Calculated properties

According to r2SCAN meta-GGA, Ba2AgTaO5 (space group Cmmm) has a mean atomic volume of 16.2 Å³/atom.
According to r2SCAN meta-GGA, BaGa2TiO6 (space group R-3m) has a mean atomic volume of 11.6 Å³/atom.
At the r2SCAN+rVV10 level, IrPtSnSiSb (space group P21) shows a mean atomic volume of 19.2 Å³/atom.
According to r2SCAN meta-GGA, CaB2O4 (space group Pa-3) has a mass density of 3.44 g/cm³, an energy above the convex hull of competing phases of 28 meV/atom and a cohesive energy of the solid of 6.56 eV/atom. As measured, it has a density of 3.426 g/cm³ (IV, high-pressure form).